Calculated properties

At the transition-state theory on ωB97M-V//r²SCAN+rVV10 level, the reaction O-H* + Hf(NEtMe)4 → O-Hf(NEtMe)3* + HNEtMe (Hf(NEtMe)4 = tetrakis(ethylmethylamido)hafnium) on dehydrated a-SiO2 (1.4 free OH nm⁻², strained and exposed Si) (in-plane cell area 1.45 nm², pressure of the gas 10 Pa) (remark: r2SCAN+rVV10 missed its lab check on sticking probabilities; no saddle was found; one patch of a glass that a learned potential made; the path is probably at a poor site; the slab has a lower form; with estimated vibrations) shows a log10 of the net rate per site in s⁻¹, ignoring competing reactions (150 °C) of -5.8, a log10 of the net rate per site in s⁻¹, ignoring competing reactions (250 °C) of -1.6, a log10 of the net rate per site in s⁻¹, ignoring competing reactions (350 °C) of 1.2 and a log10 of the net rate per site in s⁻¹, ignoring competing reactions (450 °C) of 3.0.
At the transition-state theory on rev-vdW-DF2//r²SCAN+rVV10 level, the reaction O-[C4H12NSi]* + Ru(EtCp)2 → O-Ru(EtCp)* + [C4H12NSi]EtCp (Ru(EtCp)2 = bis(ethylcyclopentadienyl)ruthenium) at a full inhibitor layer of bis(dimethylamino)dimethylsilane (bound by SiMe2(NMe2)2 + H* → SiC4H12N* + C2H7N; 2.0 per nm²), less one molecule per cell, on beta-Si3N4 (0001) with 6.0 OH and 6.0 NH groups per nm² (in-plane cell area 1.50 nm², pressure of the gas 10 Pa) (remark: not checked against measurements; from a constrained structure, not a true saddle; the final products' energy is unknown; the slab has a lower form; with estimated vibrations) shows a log10 of the net rate per site in s⁻¹, ignoring competing reactions (150 °C) of -62.1, a log10 of the net rate per site in s⁻¹, ignoring competing reactions (250 °C) of -50.4 and a log10 of the net rate per site in s⁻¹, ignoring competing reactions (350 °C) of -42.5.
At the transition-state theory on r²SCAN+rVV10 level, the reaction TaCl5 → TaCl5* (between the inhibitors) at a full inhibitor layer of (dimethylamino)trimethylsilane (bound by SiMe3(NMe2) → SiC5H14N* + ½ H2; 2.0 per nm²) on bare W(110) (1.48 nm² cell, gas at 10 Pa) (remark: not checked against measurements; from a constrained structure, not a true saddle; the inhibitors move aside, over an unknown barrier; the top may be a constrained point on the way into the layer; with estimated vibrations) shows a log10 of the net rate per site in s⁻¹, ignoring competing reactions (250 °C) of 3.5, a log10 of the net rate per site in s⁻¹, ignoring competing reactions (400 °C) of 2.7 and a log10 of the net rate per site in s⁻¹, ignoring competing reactions (550 °C) of 2.2.
According to transition-state theory on rev-vdW-DF2//r²SCAN+rVV10, the reaction [C2H3O2]* + Hf(MeCp)2Me2 → Me* + [C2H3O2]Hf(MeCp)2Me* (Hf(MeCp)2Me2 = dimethylbis(methylcyclopentadienyl)hafnium) at a full inhibitor layer of acetic acid (bound by AcOH + OH* → C2H3O2* + H2O; 6.7 per nm²), less one molecule per cell, on amorphous HfO2 surface bearing 6.7 OH groups per nm² (in-plane cell area 1.19 nm², pressure of the gas 10 Pa) (remark: not checked against measurements; one patch of a glass that a learned potential made; the product can fall back, so it assumes a further step that takes 1 s; with estimated vibrations) has a log10 of the net rate per site in s⁻¹, ignoring competing reactions (150 °C) of -23.7, a log10 of the net rate per site in s⁻¹, ignoring competing reactions (250 °C) of -22.1 and a log10 of the net rate per site in s⁻¹, ignoring competing reactions (350 °C) of -21.0.
At the transition-state theory on rev-vdW-DF2//r²SCAN+rVV10 level, the reaction Mo(NtBu)2(NMe2)2 → C12H29MoN4* + H* (by C-H scission; Mo(NtBu)2(NMe2)2 = bis(tert-butylimido)bis(dimethylamido)molybdenum) on clean Cu(111) (in-plane cell area 1.48 nm², pressure of the gas 10 Pa) (remark: this method missed its lab check on sticking probabilities; assumes that the H is carried off; with estimated vibrations) shows a log10 of the net rate per site in s⁻¹, ignoring competing reactions (150 °C) of -2.4, a log10 of the net rate per site in s⁻¹, ignoring competing reactions (250 °C) of -2.9, a log10 of the net rate per site in s⁻¹, ignoring competing reactions (350 °C) of -3.2 and a log10 of the net rate per site in s⁻¹, ignoring competing reactions (450 °C) of -3.4.
At the transition-state theory on rev-vdW-DF2//r²SCAN+rVV10 level, the reaction O-H* + MoCl5 → O-MoCl4* + HCl at a full inhibitor layer of pivalic acid (bound by tBuCOOH + OH* → C5H9O2* + H2O; 3.6 per nm²) on amorphous Al2O3 surface bearing 7.2 OH groups per nm² (in-plane cell area 1.11 nm², pressure of the gas 10 Pa) (remark: not checked against measurements; from a constrained structure, not a true saddle; one patch of a glass that a learned potential made; the final products' energy is unknown; the slab has a lower form; with estimated vibrations) shows a log10 of the net rate per site in s⁻¹, ignoring competing reactions (250 °C) of -43.8, a log10 of the net rate per site in s⁻¹, ignoring competing reactions (400 °C) of -34.6 and a log10 of the net rate per site in s⁻¹, ignoring competing reactions (550 °C) of -28.7.
According to transition-state theory on rev-vdW-DF2//r²SCAN+rVV10, the reaction [C6H6N]* + Ru(cymene)(chd) → [C6H6N]Ru(cymene)* + chd (Ru(cymene)(chd) = (1,3-cyclohexadiene)(p-cymene)ruthenium) at a full inhibitor layer of aniline (bound by aniline → C6H6N* + ½ H2; 1.9 per nm²), less one molecule per cell, on clean Ru(0001) (in-plane cell area 1.57 nm², pressure of the gas 10 Pa) (remark: not checked against measurements; crowded by its periodic images; from a constrained structure, not a true saddle; the separated products may be too high; with estimated vibrations) has a log10 of the net rate per site in s⁻¹, ignoring competing reactions (150 °C) of -7.5, a log10 of the net rate per site in s⁻¹, ignoring competing reactions (250 °C) of -3.6 and a log10 of the net rate per site in s⁻¹, ignoring competing reactions (350 °C) of -0.9.
According to transition-state theory on ωB97M-V//r²SCAN+rVV10, the reaction C3H9OSi* + H* → C3H10OSi at a full inhibitor layer of (dimethylamino)trimethylsilane (bound by SiMe3(NMe2) + H* → SiC3H9* + C2H7N; 2.5 per nm²) on amorphous Si2N2O (1.7 NH2/nm², 3.4 OH/nm², 3.4 NH/nm²) (1.18 nm² of surface per supercell) (remark: r2SCAN+rVV10 missed its lab check on layers' densities and losses; an upper limit; from a constrained structure, not a true saddle; its edge-sharing tetrahedra may be unusually reactive; one patch of a glass that a learned potential made; the loss may only thin the layer; the slab has a lower form; with estimated vibrations) has a log10 of the net rate per site in s⁻¹, ignoring competing reactions (150 °C) of -31.3, a log10 of the net rate per site in s⁻¹, ignoring competing reactions (250 °C) of -22.8, a log10 of the net rate per site in s⁻¹, ignoring competing reactions (350 °C) of -16.9 and a log10 of the net rate per site in s⁻¹, ignoring competing reactions (450 °C) of -12.7.